According to AM05, InSn3 (I-42d) has a density of states within about 0.2 eV of the Fermi level of 0.423 states/eV per atom.

According to PBEsol+SOC, Ga$_{3}$Fe$_{2}$ (P$\bar{3}$m1, No. 164) has a density of states within about 0.2 eV of the Fermi level of 0.721 states/eV per atom, a largest spin moment on one atom of 1.891 μB and a largest orbital moment on one atom, in size of 0.067 μB.

According to LDA (VWN), GaRuMnNb (F$\bar{4}$3m, No. 216) (biaxial ε$_{∥}$ = -4.5%, (001) plane) has a density of states within about 0.2 eV of the Fermi level of 0.942 states/eV per atom, a mean Fermi velocity of 2.332 10⁵ m/s, a spin polarisation near the Fermi level of -47.78 % and a largest spin moment on one atom of 0.589 μB.

At the DFT-r2SCAN level, Mn$_{3}$CrZr$_{4}$ (P4/mmm, No. 123) (lattice fixed to that of Mo$_{4}$CrMn$_{3}$) shows a density of states within about 0.2 eV of the Fermi level of 1.073 states/eV per atom.